DFT results

[r2SCAN+U] F9MnTl3V2 [P-3m1]: average volume per atom = 14.9 Å3/atom
[r2SCAN] Ca3ScSe4 [Cmmm]: average volume per atom = 24.3 Å3/atom
[r2SCAN] Ba6InSi2 [Immm]: average volume per atom = 42.7 Å3/atom
[r2SCAN+U] FrMnF4·2H2O [C2/c]: average volume per atom = 13.3 Å3/atom
[r2SCAN] Fe3Ge2Sc [P63/mmc]: average volume per atom = 14.8 Å3/atom
[r2SCAN+rVV10] CsSe4TiY [P21/m]: average volume per atom = 31.1 Å3/atom
[r2SCAN] Al4Ca3Pd4 [Immm]: average volume per atom = 19.4 Å3/atom
[r2SCAN+U+rVV10] Br2CrFeO2 [Pmm2]: average volume per atom = 17.7 Å3/atom
[r2SCAN] Lu2Co2Al [Immm]: average volume per atom = 17.5 Å3/atom
[r2SCAN] YAgAl2 [Cmcm]: average volume per atom = 19.7 Å3/atom
[r2SCAN] AuIn3La2 [Pmm2]: average volume per atom = 27.3 Å3/atom
[r2SCAN+rVV10] C16H24CoKO10 [R3]: average volume per atom = 10.0 Å3/atom
[r2SCAN] Ba2Pd3Sr2 [C2/m]: average volume per atom = 33.5 Å3/atom
[r2SCAN+rVV10] AcCeK2Te4 [P2/m]: average volume per atom = 39.2 Å3/atom
[r2SCAN] La3O3(PO4) [C2/m]: average volume per atom = 16.1 Å3/atom
[r2SCAN] CaInLaSn [F-43m]: average volume per atom = 29.7 Å3/atom